Within r2SCAN on HSE06 geometries, a Fe substitutional in diamond-cubic germanium in Fd-3m, No. 227 (at the measured lattice, charge -2, spin 2, about D2d symmetry, nucleus: Ge with 4 Ge at 2.44 to 2.45 Å, 7.99 Å from the atom with the most spin, mean of 4 alike) (remark: the isotropic part lacks core polarization) is found to have an isotropic component of the germanium-73 hyperfine tensor of -1.01 MHz and a ⁷³Ge dipolar hyperfine constant T (A∥ = a_iso + 2T) of -0.05 MHz.